- RuB [P63/mmc]: RPA@r2SCAN ΔE (vs. P-6m2 phase) 49.48 meV per atom
- HfS [I4_1md]: MS1 ΔE (vs. P-6m2 phase) 26.32 meV per atom
- HfSe [P63/mmc]: SevenNet-l3i5 (machine-learned potential) ΔE (vs. P-6m2 phase) 61.99 meV per atom